According to HSE06 on r²SCAN geometries, an In atom (bonded to 6 O at 2.10 to 2.35 Å) in low-density a-InGaZnO4 (ρ = 5.53 g/cm³) (quenched structure 1, no defects) (remark: such values missed their lab check, which had only other elements; a learned potential made the glass) has a quadrupole coupling C_Q of ¹¹⁵In of 244 MHz.